pre-reaction complex of the gas-phase protolysis Hf(CH3O)4 + CH3CH2OH → Hf(CH3CH2O)(CH3O)3 + CH3OH, S = 0; PBE0-D3(BJ)//ωB97X-D3(BJ) (remark: not checked against measurements); relative enthalpy at 298 K (vs. separated reactants): -50.0 kJ/mol
non-crystalline In2O3, In atom (neighbours O at 2.07, 2.18, 2.18, 2.29 and 2.31 Å; H at 1.91 Å; nearest metal In at 3.16 Å; 1.91 Å from the defect) at an O vacancy holding two H (charge 0; as two H on metals; the missing O was bonded to 4 In; nearest metals In at 2.1 Å, In at 2.2 Å, In at 2.4 Å, In at 2.9 Å and In at 3.9 Å); r2SCAN (remark: not checked against measurements; a learned potential made the glass; with the core hole its sign may differ); initial-state indium 1s core-electron binding energy minus its mean value in the film without defects: 0.02 eV; In 1s binding energy shift in the initial-state approximation, relative to the same atom without the defect: -0.25 eV
a free-standing (010) film of 6 cation layers cut from polar orthorhombic (Pca21) HfO2, polar axis c, with 3 H2O taken up on each face per 26 Å² cell; HSE06 on r2SCAN+rVV10 geometries (remark: the same calculation in r2SCAN+rVV10 missed its lab check; the bare film is only metastable); energy of adsorption on the initially bare film, per H2O (negative when energetically favoured): -1.243 eV
NbAs (space group I41md), free-standing 1.13 nm thick (112) film, 10 atomic layers, unlike faces with the top one Nb-terminated, with 3.2 N atoms/nm² adsorbed in an ordered layer on the top face, 300 K, current along [1-10]; r2SCAN (remark: not checked against measurements; magnetic here, unlike the bulk, perhaps spuriously; functionals differ widely on its moments; very sensitive to the Fermi level); ballistic-limit G/W: 1.33 G₀/nm; area-specific ballistic conductance G_bal/A: 0.0911 ×10¹⁵ S/m²; ratio of ballistic conductance per cross-sectional area to that of the bulk: 1.62; conductivity normalised by its bulk value at the same constant τ: 0.510; G↑/(G↑ + G↓) in the ballistic limit (↑ = majority spin): 86 %; fraction of the adsorbate-free film's ballistic conductance along the same lattice direction: 1.87
PtF6 + HCl → PtClF5 + HF (gas-phase protonolysis); PW6B95-D3(BJ)//ωB97X-D3(BJ) (remark: the same calculation in ωB97M-V missed its lab check on transition metals' reaction enthalpies; strong spin-orbit coupling is left out); H(products) − H(reactants) at 298 K: -84.1 kJ/mol
TiO2/SnO2 superlattice (anatase structure, (100) orientation), 2/1 cation-layer stacking, stress-free; LDA (remark: not checked against measurements); energy relative to 0.667 anatase TiO2 + 0.333 rutile SnO2: 179.7 meV per formula unit
amorphous In-Ga oxide (In:Ga = 2:1), In atom (bonded to 6 O at 2.11 to 2.28 Å), defect-free, quenched sample 5; HSE06 on r2SCAN geometries (remark: such values missed their lab check, which had only other elements; a learned potential made the glass); indium-115 quadrupolar coupling C_Q: 179 MHz
amorphous In-Ga-Zn oxide (In:Ga:Zn = 10:1:1), O atom (bonded to 3 In; 3.70 Å from the defect) at an O vacancy holding one H (charge +1; as H on metal; the missing O was bonded to 4 In; nearest metals In at 2.0 Å, In at 2.5 Å, In at 2.6 Å, In at 3.4 Å and In at 4.2 Å); r2SCAN (remark: not checked against measurements; a learned potential made the glass; without the cell's charged background, about 0.2 eV higher per unit of positive charge; with the core hole its sign may differ); initial-state oxygen 1s core-electron binding energy minus its mean value in the film without defects: -0.09 eV; O 1s binding energy shift in the initial-state approximation, relative to the same atom without the defect: -0.08 eV
surface reaction MoO2Cl2_ads → MoO2Cl_ads + Cl_ads on Mo(110) with 10.7 × 10¹⁴ cm⁻² of preadsorbed O, surface cell area 1.12 nm²; rev-vdW-DF2 (remark: the layer has a lower arrangement that the search missed; the saddle has no imaginary mode on a rigid slab; the layer rearranges into a higher form than its reference, and a lower one may exist; DFT didn't follow the whole path); transition-state Mo–Cl bond length for the bond being broken: 2.92 Å; net Bader charge of the adsorbate at the transition state: -1.44 e; ZPE correction to Ea,fwd: 0.00 eV
RhH(PF3)4 on CO/Rh(111) at a precoverage of 5.7 CO/nm², surface cell area 1.57 nm²; RPBE//rev-vdW-DF2 (remark: the same calculation in rev-vdW-DF2 missed its lab check on clean surfaces; it binds differently on the clean surface); ΔE_ads relative to the clean surface (positive = weaker adsorption): 0.79 eV
MgZnSe2 (space group P-4m2), vanadium (V, which isn't a vacancy) on Mg's site, an ordered alloy; r2SCAN+rVV10 with HSE06 band edges (remark: this method missed its lab check on levels); zero-phonon line for hole capture in charge state 0: 1.79 eV; reorganization energy for hole capture by the q = 0 defect: 0.47 eV; average phonon energy ⟨ħω⟩ for hole trapping at a defect of charge 0: 23 meV; Huang–Rhys factor (lower bound) for hole capture in the 0 charge state: 20.1; classical activation energy for non-radiative capture of a hole by the defect with charge 0: 0.94 eV; full width at half maximum of the emission band at room temperature for hole capture at charge 0: 0.38 eV
gaseous MoOClI, name: chloroiodooxomolybdenum; G0W0@ωB97X-D3(BJ)//ωB97X-D3(BJ) (remark: not checked against measurements); binding energy of the occupied level numbered 7 from the HOMO, degenerate sets counted once: 11.6 eV; binding energy of the occupied level numbered 8 from the HOMO, degenerate sets counted once: 12.2 eV; binding energy of the occupied level numbered 9 from the HOMO, degenerate sets counted once: 12.2 eV; binding energy of the occupied level numbered 10 from the HOMO, degenerate sets counted once: 12.8 eV; binding energy of the occupied level numbered 11 from the HOMO, degenerate sets counted once: 13.2 eV; binding energy of the occupied level numbered 12 from the HOMO, degenerate sets counted once: 13.4 eV
pristine Ta(110), ordered monolayer of the phosphonic acid C11H25O3P (R-PO(OH)2 → RPO3H* + ½ H2, R = undecyl); rev-vdW-DF2 (remark: this kind of calculation missed its lab check); most favourable monolayer density in terms of energy per molecule (of 3.72, 4.35 and 5.21): 3.72 molecules/nm²
cubic SiC (space group F-43m), Be_Si at the C-core Lomer edge dislocation, Burgers vector 1/2⟨110⟩, line along ⟨110⟩, glide plane (001), core structure: 5/7 ring, one defect per 12.3 Å of line; dielectric-dependent r2SCAN hybrid on r2SCAN geometries (remark: the same calculation in r2SCAN missed its lab check in Si; the crystal between the cell's cores is strongly sheared); binding energy to the dislocation (positive = attractive) for a mid-gap Fermi level, charge state 0 at the core and -1 in the bulk: 0.97 eV
bare NiSi(010), in the setting Pnma, whose b is the shortest axis, surface Si atom (bonded to 4 Ni and Si, and to Ru of the adsorbate; 0.2 Å above the adsorbate-free surface's top heavy atom; one of 2 alike) beside intact adsorbed RuCp2, coverage 0.89 per nm²; r2SCAN+rVV10 (remark: the thin slab distorts; the surface is metastable, as it has a lower form; partly dissociated, with a bond stretched by over 18%); minimum Si–Ni bond length: 2.27 Å; maximum bond distance r_max(Si–Ni): 2.46 Å; d_Si-Si: 2.57 Å; bond length between surface Si and adsorbate Ru: 2.43 Å
AlN, point defect Ta_Al, charge +1, spin 1/2, about Cs symmetry, nucleus: N with 3 Al at 1.89 to 1.90 Å and 1 Ta at 2.03 Å, 2.03 Å from the atom with the most spin; r2SCAN on HSE06 geometries; CQ(¹⁴N): 0.52 MHz; spin-up minus spin-down electron count in the atom's Voronoi cell: 0.063 electrons
PtAl2 (space group Fm-3m), Ti on Pt's site; optB86b-vdW on r2SCAN geometries (remark: not checked against measurements); Ti impurity formation energy, referenced to bulk Ti and bulk Pt: 4.27 eV
beta-Ga2O3 (space group C2/m), Sn on Ga's site next to interstitial O, charge 0, spin 1/2, on the Ga site with 6 O at a mean 2.00 Å, about C1 symmetry, nucleus: O with 2 Ga at 2.01 to 2.22 Å, 2 O at 2.11 to 2.15 Å and 1 Sn at 2.20 Å, part of the defect and with the most spin; PBEsol on HSE06 geometries (remark: this charge is never the stable one); ¹⁷O A_iso: -22.4 MHz; electron–nuclear dipolar coupling constant T for ¹⁷O (A∥ = A_iso + 2T): -91.1 MHz; ¹⁷O NQCC: -7.23 MHz; spin-up minus spin-down electron count in the atom's Voronoi cell: 0.550 electrons
a-Al2O3 with OH coverage of 7.2 nm⁻², N atom (bonded to 2 H and C, and to Al of the surface; donating an H bond to O) of intact adsorbed (3-aminopropyl)triethoxysilane, adsorbed at an areal density of 0.45/nm²; r2SCAN ΔSCF on r2SCAN+rVV10 geometries (remark: its lab check passed, but had no case like this; one small patch, and a learned potential made the glass; the surface is metastable, as it has a lower form); EB(N 1s) (adsorbate-free surface E_vac = 0, calibrated to one experimental line): 405.23 eV
bare Co(0001), C atom (in C2H6N; bonded to 3 H and N; one of 2 alike) of the adsorbed product of the step Ti(NMe2)4 → Ti(NMe2)3* + NMe2*, coverage 1.19 per nm²; r2SCAN ΔSCF on r2SCAN+rVV10 geometries (remark: not checked against measurements; the product may have lower forms); core-level C 1s binding-energy shift (relative to C bonded to 3 H and N in gaseous Ti(NMe2)4, a mean over 8 such atoms, after adding the adsorbate-free surface's work function): -0.72 eV; initial-state part of the C 1s shift (relative to C bonded to 3 H and N in gaseous Ti(NMe2)4, a mean over 8 such atoms, after adding the adsorbate-free surface's work function): 1.52 eV; final-state (screening) part of the C 1s shift (relative to C bonded to 3 H and N in gaseous Ti(NMe2)4, a mean over 8 such atoms, after adding the adsorbate-free surface's work function): -2.24 eV
amorphous oxide of Ga and Zn in the atomic ratio 2:1, O atom (bonded to 1 Ga and 2 Zn; 3.89 Å from the defect) at an O vacancy with two H 3.4 and 5.8 Å away (charge +2; as one H on metal and a hydroxyl; the missing O was bonded to 2 Ga and 1 Zn; the metals nearest to the vacant site are Ga at 1.7 Å, Ga at 2.0 Å, Zn at 2.2 Å, Ga at 3.3 Å and Zn at 3.4 Å); r2SCAN (remark: not checked against measurements; a learned potential made the glass; includes a lasting rearrangement of the glass; without the cell's charged background, about 0.2 eV higher per unit of positive charge; with the core hole its sign may differ); initial-state oxygen 1s core-electron binding energy minus its mean value in the film without defects: -0.16 eV; O 1s binding energy shift in the initial-state approximation, relative to the same atom without the defect: 0.35 eV
reaction Al(CH3)3Cl* → Al(CH3)3* + Cl* on Al-terminated D023-ZrAl3(110); harmonic transition-state theory on RPBE//rev-vdW-DF2; log10 of the forward rate coefficient in s⁻¹ at 200 °C: 7.6; log10 of the forward rate coefficient in s⁻¹ at 300 °C: 8.7; log10 of the forward rate coefficient in s⁻¹ at 400 °C: 9.5; log10(k_rev/s⁻¹) at 300 °C, per site at unit coverages: 6.3
amorphous indium gallium zinc oxide with an atomic ratio of In:Ga:Zn = 4:1:1, Zn atom (bonded to 4 O at 1.86 to 2.06 Å), quenched structure 7, no defects; HSE06 on r2SCAN geometries (remark: such values missed their lab check; a learned potential made the glass); ⁶⁷Zn C_Q: -24.0 MHz
zircon (ZrSiO4), La_Zr-H_i, charge +2, spin 1, about C1 symmetry, nucleus: La with 8 O at 2.32 to 2.48 Å and 1 H at 2.67 Å, part of the defect, 4.73 Å from the atom with the most spin; r2SCAN on HSE06 geometries (remark: the defect's images may have set the spin's place; the isotropic part lacks core polarization); ¹³⁹La isotropic hyperfine coupling constant: 28.4 MHz; anisotropic HF constant b of ¹³⁹La (defined by A∥ = a + 2b): 10.6 MHz